DFT results

Ag3CaSi (#107) | r2SCAN | (ρλ)_c 12.68 10⁻¹⁶ Ω m²
PtPdNi2Si2 (P3m1) | PBEsol | (ρλ)_c 10.62 10⁻¹⁶ Ω m²
In2LiPtTi2 (#187), on the lattice of Ti2PtPdIn2 | PBEsol | (ρλ)_c 5.642 10⁻¹⁶ Ω m²
Ni2HfSi2 (#139), +1% uniaxial strain along [001] | PBEsol | (ρλ)_c 7.098 10⁻¹⁶ Ω m² | E(ε) − E(0) 0.673 meV per atom | applied uniaxial stress (σ > 0 for tension) 1.697 GPa
CuPdSrGe2 (#119) | r2SCAN | (ρλ)_c 10.88 10⁻¹⁶ Ω m²
Cu2CaP2 (#164) | r2SCAN | (ρλ)_c 24.25 10⁻¹⁶ Ω m²
Ga2Pt3Sr (#191) | r2SCAN | (ρλ)_c 7.275 10⁻¹⁶ Ω m²
ScY2MgN (#123) | r2SCAN | (ρλ)_c 25.00 10⁻¹⁶ Ω m²
Al5Mg (#187) | PBEsol | (ρλ)_c 7.332 10⁻¹⁶ Ω m²
VZrHfN3 (#156), on the lattice of HfZrTiN3 | r2SCAN | (ρλ)_c 11.54 10⁻¹⁶ Ω m²
AgY2 (P4/mmm), on the lattice of MgY2 | PBEsol | (ρλ)_c 41.23 10⁻¹⁶ Ω m²
In2ZnLaAg (#107), on the lattice of MgLaZnIn2 | PBEsol | (ρλ)_c 17.07 10⁻¹⁶ Ω m²